Task: estimate the r2SCAN with HSE06's shift result for amorphous Ga–Ge–Te (19 at.% Ga, 44 at.% Ge and 37 at.% Te) (remark: a learned potential made the glass).
Answer: real part of the refractive index at 1550 nm 4.245